First-principles data

Within PET-OMat-S (machine-learned potential), the (100) surface plane of tetragonal ordered PbS0.2Se0.6Te0.2 [I4mm] (6.5 Å film) is found to have a surface energy per unit area of 0.37 J m⁻².